* CsKBr2(11-20) surface in R-3m, thickness t = 5.0 Å: PBE+D3(BJ) electron affinity χ 1.52 eV
* YIn2Cu3O6(010) surface in C2/m, thickness t = 10.1 Å: DFT-PBEsol avg. NN distance rNN 1.896 Å, slab thickness d between the centres of the outermost atoms 8.488 Å, smallest interatomic separation 1.799 Å
* BN in P-6m2, Sn substituting for B (site 1 of 2), 1 in 18: rev-vdW-DF2 cell parameter a 2.528 Å, lattice parameter c 7.548 Å, average distance from the dopant site to its 3 nearest neighbors 2.018 Å, relative change in mean atomic volume 18.11 %
* WMoS2Te2 in P-6m2, neutral molybdenum vacancy (VMo), 24 atoms per supercell: rev-vdW-DF2 calculated HOMO-LUMO gap 0.000 eV
* Cs2IrCl6(111) surface in Fm-3m, thickness t = 17.5 Å: DFT-PBE net magnetization 0.11 μB per atom
* ZrTaC2(11-20) surface in R-3m, thickness t = 4.8 Å: MACE-MPA-0 (machine-learned potential) surface energy γ 3.15 J m-2
* GeSb2STe3 in R3m, atomically thin sheet, layer count 1: rev-vdW-DF2 cleavage energy Ecl 0.45 J m-2
* Au2GaSn2Bi in P-4m2: DFT-PBEsol cell parameter a 4.691 Å, lattice parameter c 6.606 Å, D_calc 10.39 g cm⁻³, avg. NN distance rNN 2.838 Å, average distance from Bi to its 10 nearest neighbors 3.178 Å